Simulation summary

When MgTl2SiSe4 (I-42m) (+2% biaxial strain in the (001) plane) is calculated with HSE06 hybrid DFT, the strain normal to the (001) plane is -0.624 %.
We ran MS1 on AlBaSr₂ (P4mm) and found that its formation energy is -0.06 eV per atom.